1. Ruddlesden-Popper phase Sr$_5$Ti$_4$O$_{13}$ with 1 Ba substituted for Sr in a cell of 2 formula units, stress-free, space group Amm2, the ideal Ruddlesden-Popper cell's axes a ≤ b: r2SCAN+rVV10 (remark: this method missed its lab check; functionals disagree on whether it's polar; its symmetry isn't settled) ω$_{soft}$ (E ∥ a) 6 cm-1, wavenumber of the soft transverse optical phonon polarised along b 6 cm-1, soft-mode frequency (E ∥ c) 174 cm-1, fractional soft-mode contribution to ε$_{ion}$ along a 0.92, relative weight of the soft mode in the phonon part of the permittivity (E ∥ b) 0.92, c-axis soft-mode contribution normalized to the c-axis ionic dielectric constant 0.24
2. an O vacancy near the interface of amorphous La2O3 on amorphous SiO2, 3.1 Å into the amorphous La2O3 from interface 1, at a site bonded to 4 La: HSE (remark: one site in one model; the glass itself may hold the carrier; a charge may be bound only by the small cell; this method missed its lab check; includes rebonding) Franck–Condon (vertical) transition level from charge -1 to 0, above E$_v$ of a-La$_2$O$_3$ 3.62 eV, reorganization energy in the final charge state, q = -1 → 0 0.77 eV, configuration coordinate displacement ΔQ for the 0/-1 transition 6.3 amu^½ Å
3. gaseous Pt(OH)2(CO)2: ωB97X-D3(BJ) dipole moment 4.18 D
4. amorphous Ga-Zn oxide (Ga:Zn = 2:1), Ga atom (with a share of the trapped electrons; neighbours O at 1.85 and 1.95 Å; nearest metal Zn at 2.43 Å; 3.57 Å from the defect) at interstitial H (charge -1; as a hydroxyl; nearest metals Ga at 2.4 Å, Zn at 2.4 Å, Zn at 2.5 Å, Ga at 3.0 Å and Ga at 3.4 Å): r²SCAN (remark: a learned potential made the glass; metals trap two of the electrons; includes a lasting rearrangement of the glass) change in atomic-sphere s occupancy Δn$_s$ (same atom, with the defect minus without) 0.25
5. C absorbed interstitially just under the (10$\bar{1}$1) surface of Ru, areal carbon concentration 1.5 nm⁻², lowest-energy configuration with the atom in the first 2.15 Å below the surface: rev-vdW-DF2 lowest of the three vibrational frequencies of C (host atoms fixed) 322 cm-1, frequency ν of the second stiffest of the three localized C modes with the host held fixed 375 cm-1, C vibrational frequency (highest of three modes, frozen lattice) 701 cm-1
6. dissociation of adsorbed SiH$_4$ into adsorbed SiH$_3$ and H on I-covered, Si-terminated tetragonal MoSi$_2$(112) (6.5 I nm⁻²), supercell area of 1.24 nm²: r2SCAN+rVV10//rev-vdW-DF2 (remark: the same calculation in rev-vdW-DF2 missed its lab check on clean surfaces' barriers; the layer has a lower arrangement that the search missed; the surface itself rearranges; it binds differently on the clean surface) transition-state energy relative to that on the clean surface, both referenced to the gas phase 0.74 eV
7. a-InGaO (In:Ga = 3:1), O atom (bonded to 2 In and 1 Ga at 1.85 to 2.25 Å), melt-quench model no. 5, without defects: r²SCAN (remark: such values missed their lab check; a learned potential made the glass) nuclear quadrupole coupling constant C_Q of ¹⁷O 4.89 MHz, quadrupole asymmetry parameter η 0.68
8. an adlayer of iPr-amd on Al-terminated Ni2Al3(10-11), 1.93 nm² cell, iPr-amd: N,N'-diisopropylacetamidinate: RPBE//rev-vdW-DF2 (remark: not checked against measurements; a forced packing, past saturation) adsorbate formation energy, averaged over all adsorbates at 2.6/nm², with respect to CH$_4$(g), NH$_3$(g) and H$_2$(g) 9.87 eV
9. gaseous RuCl2, name: ruthenium dichloride: G0W0@ωB97X-D3(BJ)//ωB97X-D3(BJ) (remark: not checked against measurements) vertical ionization energy from occupied level 1 (counted from the HOMO, degenerate levels as one) 10.2 eV, vertical ionization energy from occupied level 2 (counted from the HOMO, degenerate levels as one) 10.5 eV, vertical ionization energy from occupied level 3 (counted from the HOMO, degenerate levels as one) 10.6 eV, vertical ionization energy from occupied level 4 (counted from the HOMO, degenerate levels as one) 11.5 eV, vertical ionization energy from occupied level 5 (counted from the HOMO, degenerate levels as one) 12.1 eV, vertical ionization energy from occupied level 6 (counted from the HOMO, degenerate levels as one) 12.1 eV
10. ZB InP, vacancy-Sn pair (VP–SnIn), charge +2, atom: In with 3 P at 2.50 to 2.51 Å, 2.9 Å from the defect: HSE06 ΔSCF on r2SCAN geometries (remark: such values missed their lab check, which had only other elements; one k-point can split like atoms by about 0.3 eV) In 3d core-level binding energy shift from the defect-free crystal 1.02 eV
11. a bilayer of GaSe-type GaInTe2 (Te-Ga-In-Te from the bottom) in AbbA CaaC stacking, sites lettered from the bottom, anions in capitals: HSE06 on r2SCAN+rVV10 geometries (remark: not checked against measurements) VBM relative to the vacuum level above (at 0.12 of the way from Γ to K) -5.516 eV, contribution of layer 1 from the bottom to the valence band maximum 44 %, contribution of layer 2 from the bottom to the valence band maximum 56 %, E$_C$(M) − E$_{vac}$,top -3.970 eV, layer-resolved CBM weight (layer 1, numbered bottom to top) 54 %, layer-resolved CBM weight (layer 2, numbered bottom to top) 46 %
12. ruthenium at a Σ5 (001) twist grain boundary in face-centered cubic iridium, sitting substitutionally on Ir positions, solute excess counted as 1.35 solute atoms per nm²: PBEsol + SOC + Landauer transport (remark: the same calculation in r2SCAN missed its lab check on pure metals' clean boundaries; may not be converged) solute contribution to the specific grain boundary resistance 0.010 fΩ m², resistance–area product (RA) 0.622 fΩ m², mean electron reflectance 54.5 %, Landauer G/A 0.8755 ×10¹⁵ S/m²
13. HfS$_2$ under PtSSe (Se-Pt-S from the bottom), AbC AcB-stacked bilayer, stacking listed bottom to top, anions in uppercase, layers strained to a common in-plane lattice constant: r2SCAN+rVV10 (remark: not checked against measurements) interlayer distance between facing atomic planes 3.114 Å, ΔV (top vacuum − bottom vacuum) -732.4 mV, ω$_{shear}$ (rigid layers) 15.0 cm-1, rigid-layer breathing mode frequency 29.2 cm-1, electron transfer from the bottom layer to the top layer -0.29 ×10¹² cm⁻²
14. a-InZnO (In:Zn = 1:1), In atom (bonded to 5 O; to 6 O without the defect; 2.85 Å from the defect) at an O vacancy holding two H (charge 0; as two H on metals; the missing O was bonded to 3 In and 1 Zn; nearest metals Zn at 1.9 Å, In at 2.1 Å, In at 2.2 Å, In at 2.8 Å and In at 3.0 Å): r²SCAN (remark: such values missed their lab check, which had only other elements; a learned potential made the glass) QCC C_Q for In-115 141 MHz, quadrupole asymmetry parameter η 0.12
15. amorphous In-Zn oxide (In:Zn = 5:1), O atom (neighbours Zn at 1.86 Å (which has 4 O), In at 2.03 Å (5 O), In at 2.12 Å (5 O); 2.11 Å from the defect) at an O vacancy (charge +2; the missing O was bonded to 3 In; nearest metals In at 2.1 Å, In at 2.1 Å, In at 2.7 Å, Zn at 3.0 Å and In at 3.8 Å): r²SCAN (remark: not checked against measurements; a learned potential made the glass; without the cell's charged background, about 0.2 eV higher per unit of positive charge; with the core hole its sign may differ) initial-state contribution to the O 1s binding energy shift from the average over O atoms in the defect-free film 0.48 eV, change in the atom's initial-state O 1s binding energy on introducing the defect 0.47 eV
16. (101) surface of α-cristobalite SiO$_2$ with 4.9 Q³ silanols/nm², band of the rock of CH2 bonded to C and N (mixed with the rock of CH3 bonded to C; the lower in wavenumber of 2 such; 2 modes per cell) at the reacting site after the step O-SiMe3* + SiH2(NEt2)2 → O-SiH2(NEt2)* + SiMe3(NEt2) (earlier: SiMe3(NMe2) binds at O-H and loses NMe2 as HNMe2), 1.6 nm² surface cell: r2SCAN+rVV10 (remark: such values missed their lab check in r2SCAN+rVV10; the product may have lower forms) harmonic band position averaged over modes with intensities as weights 787 cm-1, harmonic vibrational frequency upon H-to-D isotopic substitution 586 cm-1
17. bare β-Si3N4(0001), N atom (bonded to 2 C and Ta; one of 3 alike) of intact adsorbed Ta(NMe2)5, coverage 0.67 per nm²: r2SCAN+rVV10 (remark: the surface is metastable, as it has a lower form; at best metastable, as a reacted form is lower) distance from N to its nearest bonded C neighbour 1.41 Å, N-C bond length (max) 1.46 Å, N-Ta bond distance 2.08 Å, height relative to the topmost heavy atom of the surface before adsorption 2.5 Å
18. amorphous In-Ga-Zn-O (In:Ga:Zn = 2:3:1), Zn atom (bonded to 5 O at 2.03 to 2.12 Å), melt-quench model no. 3, without defects: r²SCAN (remark: such values missed their lab check; a learned potential made the glass) C_Q(⁶⁷Zn) 18.7 MHz, quadrupole asymmetry parameter η 0.39
19. As–As bonded As dangling bond with two further Ga back-bonds, close to the Al$_2$O$_3$-on-As-terminated GaAs(001) interface, 1.6 Å into the GaAs from interface 2, the lower As-terminated (001) face of GaAs against Al2O3, total charge 0, reaction: As-H + H2O → As-OH + H2: HISS (remark: one path at one site in one model; an end point may not be fully relaxed; the path dips below its start; not checked against measurements) E(initial) w.r.t. isolated passivated site (q = 0) + gas-phase H$_2$O -0.50 eV
20. SnO$_2$ in non-crystalline form, reaction Sn-O + H2O → Sn-OH + H-O of one molecule with one Sn-O bond, a single 1.97 Å bond, picked for its low product energy, between the attacked Sn (bound to 5 O) and the leaving O (bound to 2 Sn, bond angle 142°): r2SCAN+rVV10 (remark: a learned potential made the glass; other bonds change too) zero-point contribution to the precursor-state energy (referenced to the gas-phase molecule and pristine glass) 0.11 eV
21. surface-hydroxylated m-ZrO$_2$($\bar{1}$11) (4.5 OH_br/nm²), C atom (bonded to H and 2 C; one of 4 alike) of intact adsorbed HfCp2Cl2, adsorbate coverage of 0.75 per nm²: r2SCAN on r2SCAN+rVV10 geometries (remark: partly dissociated, with a bond stretched by over 18%; at best metastable, as a reacted form is lower; a bond of the surface opens) atoms-in-molecules (AIM) charge on C in the ground state -0.02 e, final-state partial charge on C from Bader analysis, including the charge of the core hole -1.25 e, screening electrons gained by the adsorbate with the core hole (Bader count, which overstates charge transfer) 0.13, spread of the C 1s initial-state shifts across like atoms (highest minus lowest) 0.06 eV
22. bare (001) surface of monoclinic WO$_3$, etch step HF(g) → F (on 1 W) + H (on 1 O) (HF splitting its H-F bond, starting over W and O), 1.08 nm² supercell: transition-state theory on RPBE//r2SCAN+rVV10 (remark: not checked against measurements) log10 of the rate of passing over the activation barrier in s⁻¹ per available site, gas reactant at 1 Torr, 250 °C 0.9, log10 of the rate of passing over the activation barrier in s⁻¹ per available site, gas reactant at 1 Torr, 600 °C 1.2
23. rock-salt MgO, Ti-B pair (TiMg–BMg), ground-state structure at each charge state q: HSE (remark: the supercell may bias an open shell's anisotropy; not checked against measurements) formation energy relative to the unstrained crystal at -1.5% hydrostatic volume strain, charge +2, Fermi energy at the valence band edge 85 meV, formation energy relative to the unstrained crystal at +1.5% hydrostatic volume strain, charge +2, Fermi energy at the valence band edge -87 meV, change in defect formation energy at -2% biaxial strain in the (001) plane, most favorable orientation, charge state +2, Fermi level at the VBM 187 meV, change in defect formation energy at +2% biaxial strain in the (001) plane, most favorable orientation, charge state +2, Fermi level at the VBM -172 meV, formation enthalpy change of the defect in charge state +2 with uniaxial loading along [110] to -1% strain, preferred orientation, Fermi energy at the valence-band edge 67 meV, formation enthalpy change of the defect in charge state +2 with uniaxial loading along [110] to +1% strain, preferred orientation, Fermi energy at the valence-band edge 17 meV
24. C [Fd-3m], vacancy of C next to interstitial H, net spin 2 μB at charge -1 and 1 μB at charge -2: r²SCAN (remark: such values missed their lab check) luminescence band width at 0 K for capture of a hole by the defect with charge -2 0.29 eV